Simulation summary

crystal & symmetry & case & theory & remark & result \\
\hline
intermetallic In$_{5}$Sn$_{6}$(010) surface & C2/m & - & RPBE & - & work function φ 3.69 eV \\
BaSeO$_{4}$ (barium selenate) & Pnma & - & evGW0 from r2SCAN & - & E$_{g}$^dir (evGW₀) 7.95 eV \\
InGa3N4 & P-43m & - & DFT (r2SCAN) & - & density 6.39 g/cm3; energy above the lowest-energy combination of other phases 55 meV/atom; E$_{coh}$ 4.22 eV/atom \\
hafnium tantalum boride Hf$_{2}$Ta$_{3}$B$_{6}$ & Cmmm & - & DFT (r2SCAN) & - & modulus of rigidity (G) 211 GPa; Young's modulus (Y) 499 GPa \\
intermetallic Cr$_{2}$Ir(331) surface & Fd-3m & without spin polarization & DFT (r2SCAN) & - & E$_{surf}$ 3.41 J m⁻² \\
thallium aluminum selenide TlAlSe$_{2}$ & I4/mcm & - & DFT (r2SCAN) & - & atomic volume 26.6 A^3/atom \\
niobium gallium silicide Nb$_{3}$GaSi & Pmc2$_{1}$ & (121)-oriented surface & the study of adsorption in HSE06 (starting from r2SCAN's structures) & on one of two sides that nearly tie & E$_{ads}$(H) from HSE06 -1.392 eV \\
Be$_{8}$PbSn$_{7}$As$_{12}$P$_{4}$(01-2) surface & P1 & - & DFT (r2SCAN) & - & E$_{surf}$ 0.86 J m⁻² \\